First-principles data

formula	space group	functional	orbital moments (spins along c, Mn) [μB]	orbital moments (spins along a, Mn) [μB]
Mn2Co4Ga2C	I4/mmm	r2SCAN + SOC	0.018	0.015